formula  system  theory  remark  result
amorphous mixed oxide of indium, gallium and zinc in the atomic proportions 1:3:2  O atom (bonded to 3 Ga; 3.81 Å from the defect) at an O vacancy (charge +2; the missing O was bonded to 1 Ga and 2 Zn; nearest metals Zn at 2.4 Å, Zn at 2.6 Å, Ga at 2.8 Å, Ga at 3.4 Å and Ga at 3.4 Å)  LAK on r2SCAN geometries  such values missed their lab check; a learned potential made the glass  ¹⁷O quadrupolar coupling constant C_Q 5.25 MHz
a-Ga-Zn-O (cation ratio Ga:Zn = 2:1)  O atom (bonded to 2 Ga and 1 Zn at 1.84 to 1.91 Å), defect-free, quenched sample 1  r2SCAN with semicore states  such values missed their lab check; a learned potential made the glass  ¹⁷O quadrupolar coupling constant C_Q 5.66 MHz
amorphous mixed oxide of indium, gallium and zinc in the atomic proportions 2:1:1  O atom (bonded to 2 In, 1 Ga and 1 Zn; to 2 In and 1 Ga without the defect; 3.88 Å from the defect) at an O vacancy (charge 0; the missing O was bonded to 1 In, 1 Ga and 1 Zn; nearest metals Ga at 1.5 Å, In at 1.7 Å, Zn at 2.0 Å, Ga at 3.1 Å and Zn at 3.5 Å)  HSE06 on r2SCAN geometries  such values missed their lab check; a learned potential made the glass  ¹⁷O quadrupolar coupling constant C_Q 4.10 MHz
low-density a-InGaZnO$_{4}$ (ρ = 5.24 g/cm³)  O atom (bonded to 1 Ga and 3 Zn at 1.82 to 2.09 Å), defect-free, quenched sample 4  HSE06 on r2SCAN geometries  such values missed their lab check; a learned potential made the glass  ¹⁷O quadrupolar coupling constant C_Q -3.05 MHz
amorphous In-Ga oxide (In:Ga = 3:1)  O atom (bonded to 3 In and 1 Ga at 1.85 to 2.34 Å), defect-free, quenched sample 3  HSE06 on r2SCAN geometries  such values missed their lab check; a learned potential made the glass  ¹⁷O quadrupolar coupling constant C_Q 2.83 MHz
amorphous mixed oxide of indium, gallium and zinc in the atomic proportions 2:1:3  O atom (bonded to 2 In and 1 Zn at 1.96 to 2.06 Å), defect-free, quenched sample 2  HSE06 on r2SCAN geometries  such values missed their lab check; a learned potential made the glass  ¹⁷O quadrupolar coupling constant C_Q -3.84 MHz
amorphous mixed oxide of indium, gallium and zinc in the atomic proportions 10:1:1  O atom (bonded to 3 In; to 4 In without the defect; 3.00 Å from the defect) at an O vacancy (charge +2; the missing O was bonded to 2 In and 1 Ga; nearest metals In at 2.0 Å, In at 2.2 Å, Ga at 2.3 Å, In at 3.6 Å and Zn at 3.8 Å)  LAK on r2SCAN geometries  such values missed their lab check; a learned potential made the glass; includes a lasting rearrangement of the glass  ¹⁷O quadrupolar coupling constant C_Q 4.70 MHz
amorphous mixed oxide of indium, gallium and zinc in the atomic proportions 2:1:2  O atom (neighbours Zn at 1.95 Å (which has 4 O), Zn at 1.97 Å (5 O), Zn at 1.98 Å (3 O), In at 2.21 Å (4 O); 2.68 Å from the defect) at interstitial H (charge -1; as H on metal; nearest metals Zn at 1.6 Å, In at 2.0 Å, Zn at 2.8 Å, Zn at 3.5 Å and Zn at 3.6 Å)  r2SCAN  such values missed their lab check; a learned potential made the glass; usually not the lowest form at this charge  ¹⁷O quadrupolar coupling constant C_Q 3.10 MHz; electric-field-gradient (EFG) asymmetry η 0.60
amorphous mixed oxide of indium, gallium and zinc in the atomic proportions 4:1:1  O atom (bonded to 3 In and 1 Zn; 2.80 Å from the defect) at an O vacancy (charge +2; the missing O was bonded to 3 In and 1 Zn; nearest metals In at 2.3 Å, In at 2.4 Å, In at 2.4 Å, Zn at 2.7 Å and Ga at 3.6 Å)  HSE06 on r2SCAN geometries  such values missed their lab check; a learned potential made the glass; includes a lasting rearrangement of the glass  ¹⁷O quadrupolar coupling constant C_Q -4.05 MHz
amorphous Ga$_{2}$O$_{3}$  O atom (bonded to 3 Ga; 3.80 Å from the defect) at an O vacancy (charge 0; the missing O was bonded to 3 Ga; nearest metals Ga at 1.5 Å, Ga at 1.6 Å, Ga at 2.2 Å, Ga at 3.4 Å and Ga at 3.5 Å)  r2SCAN  such values missed their lab check; a learned potential made the glass  ¹⁷O quadrupolar coupling constant C_Q 5.26 MHz; electric-field-gradient (EFG) asymmetry η 0.84
amorphous In-Ga-Zn oxide (In:Ga:Zn = 1:3:6)  O atom (bonded to 4 Zn; 2.90 Å from the defect) at an O vacancy (charge 0; the missing O was bonded to 2 Ga and 1 Zn; nearest metals Ga at 1.3 Å, Ga at 1.3 Å, Zn at 3.0 Å, Zn at 3.0 Å and Zn at 3.5 Å)  LAK on r2SCAN geometries  such values missed their lab check; a learned potential made the glass; includes a lasting rearrangement of the glass; the sign means little, as η is near 1  ¹⁷O quadrupolar coupling constant C_Q -3.36 MHz
amorphous In$_{2}$O$_{3}$  O atom (bonded to 3 In; 3.92 Å from the defect) at interstitial H (charge -1; as a hydroxyl; nearest metals In at 2.6 Å, In at 2.6 Å, In at 2.8 Å, In at 2.9 Å and In at 3.0 Å)  HSE06 on r2SCAN geometries  such values missed their lab check; a learned potential made the glass; it may ionize in a larger cell; metals trap two of the electrons, and in HSE06 such forms are almost never as stable as charge +1; includes a lasting rearrangement of the glass  ¹⁷O quadrupolar coupling constant C_Q 4.70 MHz
amorphous mixed oxide of indium, gallium and zinc in the atomic proportions 1:2:1  O atom (bonded to 1 In, 1 Ga and 1 Zn; 3.39 Å from the defect) at an O vacancy (charge 0; the missing O was bonded to 2 Ga and 1 Zn; nearest metals Ga at 1.5 Å, Ga at 1.6 Å, Zn at 2.1 Å, Zn at 3.4 Å and Ga at 3.5 Å)  HSE06 on r2SCAN geometries  such values missed their lab check; a learned potential made the glass  ¹⁷O quadrupolar coupling constant C_Q 5.14 MHz
amorphous mixed oxide of indium, gallium and zinc in the atomic proportions 2:2:1  O atom (bonded to 2 In and 1 Ga at 1.86 to 2.19 Å), defect-free, quenched sample 5  LAK on r2SCAN geometries  such values missed their lab check; a learned potential made the glass  ¹⁷O quadrupolar coupling constant C_Q 4.49 MHz
a-In-Zn-O (cation ratio In:Zn = 1:3)  O atom (bonded to 1 In and 3 Zn; 3.24 Å from the defect) at an O vacancy (charge 0; the missing O was bonded to 1 In and 3 Zn; nearest metals Zn at 1.8 Å, Zn at 1.8 Å, Zn at 1.8 Å, In at 2.2 Å and Zn at 3.1 Å)  r2SCAN  such values missed their lab check; a learned potential made the glass; includes a lasting rearrangement of the glass  ¹⁷O quadrupolar coupling constant C_Q 1.70 MHz; electric-field-gradient (EFG) asymmetry η 0.30
amorphous mixed oxide of indium, gallium and zinc in the atomic proportions 1:1:2  O atom (bonded to 1 In, 1 Ga and 2 Zn; 2.62 Å from the defect) at interstitial H (charge -1; as H on metal; nearest metals Zn at 1.7 Å, Zn at 1.8 Å, Ga at 2.2 Å, Zn at 2.9 Å and Zn at 3.1 Å)  HSE06 on r2SCAN geometries  such values missed their lab check; a learned potential made the glass; usually not the lowest form at this charge; includes a lasting rearrangement of the glass  ¹⁷O quadrupolar coupling constant C_Q 3.54 MHz